First-principles data

r²SCAN predicts that an O atom (bonded to 2 In and 2 Zn; 2.50 Å from the defect) at an O vacancy holding one H (charge +1; as H on metal; the missing O was bonded to 1 In and 3 Zn; nearest metals Zn at 1.9 Å, In at 1.9 Å, Zn at 2.0 Å, Zn at 3.1 Å and Zn at 3.2 Å) in amorphous InGaZnO4 of low density (4.75 g/cm³) (remark: such values missed their lab check; a learned potential made the glass) has a quadrupole coupling C_Q of ¹⁷O of -2.23 MHz and a field-gradient asymmetry η of 0.28.
transition-state theory on RPBE with r2SCAN+rVV10's prefactor gives an Mo adatom at a close-packed step on Mo(110) with Ru at alternate step-edge sites (remark: the same calculation in r2SCAN+rVV10 missed its lab check on barriers; the added element's arrangement is assumed) a rate per path of hopping on the terrace (25 °C) of 2.8 s⁻¹, a rate per path of hopping on the terrace (100 °C) of 690 s⁻¹, a rate per path of hopping on the terrace (250 °C) of 360000 s⁻¹ and a rate per path of hopping on the terrace (400 °C) of 1.2e+07 s⁻¹.
ωB97X-D3(BJ) gives gaseous Rh(NH2) (name: amidorhodium) a Hirshfeld charge on the Rh atom of 0.20 e, a Hirshfeld charge on the amido ligand of -0.20 e, a Hirshfeld spin population on the Rh atom of 1.72 and a Hirshfeld spin population on the amido ligand of 0.28.
optB88-vdW//rev-vdW-DF2 predicts that CH2CHCHCO adsorbed on Rh(211) (remark: the same calculation in rev-vdW-DF2 missed its lab check) has an adsorption energy (negative if bound) of -3.05 eV and a formation energy (against CH4(g), H2O(g) and H2(g)) of 3.25 eV.
optB88-vdW//rev-vdW-DF2 predicts that the reaction Hacac* → acac* + H* on Si-terminated IrSi(011) (axes b < a < c) (Hacac: acetylacetone (enol), acac: acetylacetonate) (remark: not checked against measurements) has a reaction energy (each species adsorbed separately) of -0.38 eV.
PBEsol on HSE06 geometries predicts that a Si dangling bond (backed by two N and one O) with added F (charge 0; 4.1 Å into the amorphous Si4O5N2 from the interface; nearest its centre are F at 0.8 Å, Si at 0.8 Å and O at 1.9 Å) in a stack of Si4O5N2 on Si(001) (remark: atoms' shifts narrowly missed their lab check; one small model of the interface) has an initial-state O 1s binding-energy shift caused by the defect (one atom 3.8 Å from the defect's centre) of 0.01 eV, an initial-state Si 2p binding-energy shift caused by the defect (one atom 3.8 Å from the defect's centre, the lower in value of 2 sorts there) of 0.01 eV, an initial-state Si 2p binding-energy shift caused by the defect (one atom 3.8 Å from the defect's centre, the higher in value of 2 sorts there) of 0.08 eV, an initial-state N 1s binding-energy shift caused by the defect (one atom 3.9 Å from the defect's centre) of -0.01 eV and an initial-state Si 2p binding-energy shift caused by the defect (one atom 4.3 Å from the defect's centre) of -0.03 eV.
PBE0-D3(BJ)/SMD//B3LYP-D4 gives the splitting of the Ge-Ge bond by aqueous F⁻ in the Ge(GeH₃)₂F-GeH₃ cluster representing germanium (associative attack at 1 molar etchant, with 3 more water molecules included explicitly) (remark: this method missed its lab check; the change with temperature is unreliable; ωB97M-V's barriers for Ge and SiGe are far above those from measured etch rates) a log10 of the Eyring rate per bond in s⁻¹ (80 °C, 1 mol/L of etchant) of -8.9.
harmonic transition-state theory on rev-vdW-DF2 gives the Si₃H₈* + F* -> SiH₃SiH₂SiH₂* + HF* step on the Si-terminated tetragonal WSi₂(112) slab (remark: this method missed its lab check on barriers) a log10 of the forward rate constant in s⁻¹ (200 °C, per site at unit coverages) of -7.6, a log10 of the forward rate constant in s⁻¹ (300 °C, per site at unit coverages) of -4.3, a log10 of the forward rate constant in s⁻¹ (400 °C, per site at unit coverages) of -1.9 and a log10 of the backward rate constant in s⁻¹ (300 °C, per site at unit coverages) of 2.8.